DFT results

Task: estimate the DFT-LDA result for a neutral In-on-P antisite (next to 2 Al and 2 In) in In2Al2N3P [Pm] (32-atom cell, from the pure elements) (remark: doubtful: it includes the strain energy of another functional's geometry).
Answer: ΔE$_{f}$ 2.14 eV

Task: estimate the DFT (r2SCAN) result for a (001)-cut slab of NiSi (about 11 Å thick).
Answer: workfunction 4.44 eV

Task: estimate the BEEF-vdW result for Ti8Sn [I4/mmm].
Answer: density of states within about 0.4 eV of the Fermi energy 1.349 states/eV per atom

Task: estimate the DFT (PBEsol) result for a substitutional lead impurity at the silicon site in cubic BaSi$_{2}$ (1 in 32).
Answer: substitutional energy 0.64 eV

Q: What does MGGAC give for Ge substituting for O (1-fold site) in tetragonal PbTiO3 [P4mm] (1 in 18)?
A: The cell spin magnetic moment is 2.002 μB and the maximum site-projected spin moment is 0.548 μB.

Task: estimate the DFT (r2SCAN) result for Mn substituting for Rh in Rh [Fm-3m] (1 in 27).
Answer: substitutional energy -0.94 eV

Q: What does hybrid DFT (HSE06) give for a neutral C interstitial in La9In3N2 [P-3m1] (28-atom cell)?
A: The density of states within about 0.4 eV of the Fermi energy is 0.485 states/eV per atom.

Q: What does OFR2 give for a substitutional bismuth impurity at the silicon site (next to 5 Ir and 4 Ta) in IrTaSi [P2$_{1}$/m] (1 in 12) (remark: doubtful: it includes the strain energy of another functional's geometry)?
A: The substitutional energy is 4.44 eV.

Q: What does DFT (PBEsol) give for a neutral nitrogen vacancy (site 1 of 3) in Hf$_{3}$CN$_{2}$ [P4/mmm] (48-atom cell, from the pure elements)?
A: The ΔE$_{f}$ is 3.65 eV.

Task: estimate the hybrid DFT (HSE06) result for Pd$_{4}$Cr [I4/m] (remark: not the ground state).
Answer: density of states within about 0.2 eV of the Fermi energy 0.625 states/eV per atom, spin polarization near E$_{F}$ 66.14 % and maximum site-projected spin moment 3.671 μB

Q: What does hybrid DFT (HSE06) give for ZrLi$_{2}$Na$_{2}$S$_{2}$O$_{2}$ [C2/m] (remark: doubtful: the cell and its end members may not have kept one structure)?
A: The mixing enthalpy with respect to C2/m Na$_{2}$Li$_{2}$ZrO$_{4}$ and C2/m Na$_{2}$Li$_{2}$ZrS$_{4}$ is 55.35 meV per atom.

Q: What does hybrid DFT (HSE06) give for a substitutional cadmium impurity at the niobium site in D022 Pd$_{3}$Nb (11.1% Cd)?
A: The density of states within about 0.4 eV of the Fermi energy is 0.347 states/eV per atom.